| crystal | system | theory | remark | ⁷¹Ga quadrupole coupling constant (C_Q) [MHz] | asymmetry parameter η of the electric field gradient tensor |
|---|---|---|---|---|---|
| amorphous InGaZnO4 of low density (4.75 g/cm³) | Ga atom (bonded to 4 O; 3.26 Å from the defect) at an O vacancy holding one H (charge -1; as H on metal; the missing O was bonded to 2 In and 1 Ga; nearest metals Ga at 1.6 Å, In at 2.3 Å, Ga at 3.3 Å, In at 3.6 Å and In at 3.7 Å) | r²SCAN | such values missed their lab check; a learned potential made the glass; metals trap two of the electrons, and in HSE06 such forms are almost never as stable as charge +1 | 13.9 | 0.43 |